DFT results

- L12 Ni₃Si, r2SCAN structure: HSE06 + Boltzmann transport with a constant mean free path (remark: the same calculation in r2SCAN missed its lab check; the mean Hall coefficient's sign depends on the scattering that is assumed) low-field ordinary Hall constant at 295 K (positive if hole-like) 1.52 ×10⁻¹⁰ m³/C
- CF₃OCH₂ + H⁺ + 2e⁻ channel in the electron ionization of gas-phase CF₃OCH₃, parent molecule: methyl trifluoromethyl ether: B2GP-PLYP-D3(BJ)//ωB97X-D3(BJ) (remark: this method's mean absolute error is over its lab check's limit) thermochemical threshold at 0 K 17.77 eV
- a-InGaZnO₄ (cooling rate 3 K/ps), Ga atom (bonded to 4 O; 2.68 Å from the defect) at interstitial H (charge +1; as a hydroxyl; nearest metals Zn at 2.4 Å, Zn at 2.5 Å, In at 2.7 Å, Ga at 2.7 Å and Zn at 2.8 Å): LAK on r²SCAN geometries (remark: such values missed their lab check; a learned potential made the glass; includes a lasting rearrangement of the glass) NQCC C_Q for Ga-71 25.3 MHz
- wurtzite AlN, oxygen–vacancy defect pair (O_N–v_Al), charge -1, spin 1/2, about C1 symmetry, nucleus: N with 3 Al at 1.86 to 1.88 Å, with the most spin: PBEsol on HSE06 geometries isotropic hyperfine parameter A_iso of ¹⁴N 19.0 MHz, ¹⁴N anisotropic hyperfine constant b (A∥ = a + 2b) 27.2 MHz, ¹⁴N quadrupole coupling constant e²qQ/h 3.77 MHz, net spin within the atom's Voronoi cell 0.602 electrons